GaF3(01-12) with a single GaF3 unit added, reaction Ga(OCH3)* + F* + Si(CH3)3(OCH3)(g) → Ga(OCH3)2* + SiF(CH3)3(g) at the added Ga atom (originally bonded to 6 F), 2.01 nm² cell / r²SCAN+rVV10 (remark: not checked against measurements; a state may be metastable) / ΔE of ligand uptake -0.73 eV